{"formula": "cubic Ga2Ge2O7", "sg": "Fd-3m, #227", "xc": "r²SCAN", "theoretical E_g [eV]": 1.78}
{"formula": "In2B2AsP3", "sg": "Pm", "xc": "r²SCAN+SOC", "E_form [eV per atom]": -0.04}
{"formula": "rhombohedral Pd3Ag", "sg": "R-3m, #166", "xc": "HSE", "DOS near E_F (about ±0.4 eV) [states/eV per atom]": 0.661}
{"formula": "orthorhombic MgRhZn", "sg": "Imma, #74", "xc": "MACE-MPA-0 (machine-learned potential)", "remark": "without LO-TO splitting", "top zone-centre optical mode [cm-1]": 294}